Computed values

The reaction I(g) → I(surface) on I adsorbed on clean Ir(100), coverage 3.4 nm⁻² (cell area 1.18 nm²) was studied in RPBE//r2SCAN+rVV10 (remark: r2SCAN+rVV10 missed its lab check), where its average reaction energy from zero to this coverage equals -2.67 eV. The reaction Cl(g) → Cl(surface) on initially unpassivated GaN(10-10) with chlorine adsorbed to an areal density of 8.1 atoms/nm² (cell area 0.99 nm²) was studied in r2SCAN+rVV10 (remark: not checked against measurements; a rebuilt layer, which a real surface needn't reach), where its average reaction energy from zero to this coverage equals -2.99 eV. Within HSE06//r2SCAN+rVV10, the reaction H(surface) + HCl(g) → Cl(surface) + H2(g) on H-passivated 4H-SiC(0001), one H per surface Si, after H→Cl exchange of 6.1 atoms per nm² (cell area 0.98 nm²) (remark: r2SCAN+rVV10 missed its lab check on metals; on the hexagonally stacked one of this polytype's two terraces) is found to have an average reaction energy from zero to this coverage of -0.59 eV and an average reaction energy from 3.1 per nm² to this coverage of -0.46 eV. Within RPBE//r2SCAN+rVV10, the reaction 1/2 F2(g) → F(surface) on initially bare ZrN(100), after adsorbing 14.3 F per nm² (0.84 nm² cell) (remark: not checked against measurements; a rebuilt layer, which a real surface needn't reach; the slab may be too thin) is found to have an average reaction energy from zero to this coverage of -4.12 eV and an average reaction energy from 9.5 per nm² to this coverage of -3.59 eV. The reaction OH(surface) + 1/2 Cl2(g) → Cl(surface) + 1/2 O2(g) + 1/2 H2(g) on SrO-terminated, hydroxylated and reconstructed tetragonal SrTiO3(001) surface with two-Sr-bridging OH and lattice OH, after exchanging 3.3 OH per nm² for Cl (cell area 1.21 nm²) was studied in r2SCAN+rVV10 (remark: not checked against measurements), where its average reaction energy from zero to this coverage equals 0.55 eV. The reaction O(g) → O(surface) on diamond(111), with one H on each top C atom, after adsorbing 18.3 O per nm² (0.88 nm² cell) was studied in HSE06//r2SCAN+rVV10 (remark: r2SCAN+rVV10 missed its lab check on metals), where its average reaction energy from zero to this coverage equals -4.08 eV. The reaction O(surface) + F2(g) → 2 F(surface) + 1/2 O2(g) on fluorinated anatase TiO2(001), with 4.7 terminal F per nm², after replacing 0.8 O per nm² by 2 F each (1.28 nm² cell) was studied in HSE06//r2SCAN+rVV10 (remark: not checked against measurements; a rebuilt layer, which a real surface needn't reach), where its average reaction energy from zero to this coverage equals -4.34 eV. Within r2SCAN+rVV10, the reaction N(g) → N(surface) on N adsorbed on clean Mo(211), coverage 4.1 nm⁻² (cell area 0.97 nm²) (remark: this method missed its lab check; a rebuilt layer, which a real surface needn't reach; r2SCAN+rVV10's magnetism here may be an artefact) is found to have an average reaction energy from zero to this coverage of -6.47 eV. Within RPBE//r2SCAN+rVV10, the reaction HF(g) → F(surface) + 1/2 H2(g) on F adsorbed on clean Rh(111), coverage 5.4 nm⁻² (cell area 0.75 nm²) (remark: r2SCAN+rVV10 missed its lab check; r2SCAN+rVV10's magnetism here may be an artefact) is found to have an average reaction energy from zero to this coverage of 0.53 eV. Within RPBE//r2SCAN+rVV10, the reaction NH2(surface) + 1/2 Cl2(g) → Cl(surface) + 1/2 N2(g) + H2(g) on β-Si3N4(10-10) with 4.5 NH2 and 4.5 NH per nm², after replacing 1.5 NH2 per nm² by Cl (cell area 1.32 nm²) (remark: not checked against measurements) is found to have an average reaction energy from zero to this coverage of -0.41 eV. Within HSE06//r2SCAN+rVV10, the reaction HBr(g) → HBr(surface, split or whole) on SnO2(110) (rutile, initially clean) + 3.1 HBr(ads) per nm² (cell area 1.29 nm²) (remark: not checked against measurements; sensitive to the slab's thickness) is found to have an average reaction energy from zero to this coverage of -2.12 eV and an average reaction energy from 2.3 per nm² to this coverage of -1.69 eV. Within r2SCAN+rVV10, the reaction O(surface) + 2 HF(g) → 2 F(surface) + H2O(g) on originally bare (1-102) face of alpha-Al2O3 with 0.8 oxygen atoms removed per square nanometer and 2 F put in place of each (cell area 1.22 nm²) (remark: not checked against measurements) is found to have an average reaction energy from zero to this coverage of -2.19 eV. The reaction Cl(g) → Cl(surface) on bare 2×2-reconstructed Si(111) containing adatoms and rest atoms, following chlorine adsorption to 11.7 × 10¹⁴ cm⁻² (cell area 1.53 nm²) was studied in rev-vdW-DF2//r2SCAN+rVV10 (remark: r2SCAN+rVV10 missed its lab check on metals; a rebuilt layer, which a real surface needn't reach), where its average reaction energy from zero to this coverage equals -3.60 eV. Within r2SCAN+rVV10, the reaction NH3(g) → N(surface) + 3/2 H2(g) on pristine CoSi2(111) slab with Si-Co-Si trilayer termination after N adsorption at 8.2 per nm² (cell area 1.10 nm²) (remark: not checked against measurements; a rebuilt layer, which a real surface needn't reach) is found to have an average reaction energy from zero to this coverage of -0.14 eV. The reaction HBr(g) → HBr(surface, split or whole) on initially bare Cu2O(111), after adsorbing 7.3 HBr per nm² (1.24 nm² cell) was studied in r2SCAN+rVV10 (remark: not checked against measurements; a rebuilt layer, which a real surface needn't reach), where its average reaction energy from zero to this coverage equals -1.74 eV and its average reaction energy from 4.8 per nm² to this coverage equals -1.20 eV. The reaction 1/2 H2(g) → H(surface) on H-covered buckled-dimer Si0.5Ge0.5(100)-p(2×2) (6.5 H per nm², starting from the bare surface) (cell area 1.23 nm²) was studied in rev-vdW-DF2//r2SCAN+rVV10 (remark: r2SCAN+rVV10 missed its lab check on metals; one random arrangement of the alloy), where its average reaction energy from zero to this coverage equals -0.67 eV and its average reaction energy from 4.9 per nm² to this coverage equals -0.71 eV. Within rev-vdW-DF2//r2SCAN+rVV10, the reaction HF(g) → F(surface) + 1/2 H2(g) on F adsorbed on clean Au(111), coverage 1.1 nm⁻² (cell area 0.87 nm²) (remark: r2SCAN+rVV10 missed its lab check) is found to have an average reaction energy from zero to this coverage of 0.96 eV. The reaction H2S(g) → S(surface) + H2(g) on reconstructed clean C54-TiSi2(001) after adsorption of 15.3 S per nm² (cell area 1.57 nm²) was studied in RPBE//r2SCAN+rVV10 (remark: not checked against measurements; a rebuilt layer, which a real surface needn't reach), where its average reaction energy from zero to this coverage equals -0.80 eV. The reaction O(g) → O(surface) on O adsorbed on clean Ag(111), coverage 20.8 nm⁻² (cell area 0.86 nm²) was studied in RPBE//r2SCAN+rVV10 (remark: r2SCAN+rVV10 missed its lab check; a rebuilt layer, which a real surface needn't reach; the slab may be too thin), where its average reaction energy from zero to this coverage equals -2.86 eV. The reaction OH(surface) + HCl(g) → Cl(surface) + H2O(g) on hydroxylated monoclinic ZrO2(001), with 7.5 bridging OH per nm², after replacing 3.7 OH per nm² by Cl (1.07 nm² cell) was studied in r2SCAN+rVV10 (remark: not checked against measurements), where its average reaction energy from zero to this coverage equals -0.01 eV and its average reaction energy from 1.9 per nm² to this coverage equals -0.01 eV. The reaction HF(g) → F(surface) + 1/2 H2(g) on initially unpassivated cubic TaN(100) with fluorine adsorbed to an areal density of 2.6 atoms/nm² (cell area 0.77 nm²) was studied in r2SCAN+rVV10 (remark: not checked against measurements; the starting surface has a lower form), where its average reaction energy from zero to this coverage equals -2.10 eV. The reaction HF(g) → F(surface) + 1/2 H2(g) on F adsorbed on clean Ru(10-10), coverage 1.1 nm⁻² (cell area 0.92 nm²) was studied in RPBE//r2SCAN+rVV10 (remark: r2SCAN+rVV10 missed its lab check; r2SCAN+rVV10's magnetism here may be an artefact), where its average reaction energy from zero to this coverage equals -0.38 eV. Within r2SCAN+rVV10, the reaction N(surface) + 3 HF(g) → 3 F(surface) + NH3(g) on AlN(10-10), with one F on each top Al and one H on each top N, after replacing 3.2 N per nm² by 3 F each (0.93 nm² cell) (remark: not checked against measurements; a rebuilt layer, which a real surface needn't reach) is found to have an average reaction energy from zero to this coverage of -3.26 eV and an average reaction energy from 2.2 per nm² to this coverage of -3.59 eV. The reaction O(surface) + 1/2 S2(g) → S(surface) + 1/2 O2(g) on initially bare MgO (100) (11.4 nm⁻² O → S) (cell area 1.41 nm²) was studied in r2SCAN+rVV10 (remark: not checked against measurements; a rebuilt layer, which a real surface needn't reach; the slab may be too thin), where its average reaction energy from zero to this coverage equals 2.47 eV.